crystal, space group, system, method, result
Sc3NiGe2, Pnma, -, r2SCAN, modulus of elasticity in shear 54 GPa; Young's modulus (Y) 137 GPa
PtZnSb, F-43m, (311) surface, r2SCAN, surface energy per unit area 0.98 J/m2
triclinic Pd13B2(-212) slab, P-1, -, RPBE, surface energy per unit area 1.23 J/m2
Sr26PbO27, Fm-3m, -, r2SCAN0, lowest optical phonon frequency ω_opt(Γ) 38 cm-1; highest Γ-point phonon frequency without LO–TO splitting 461 cm-1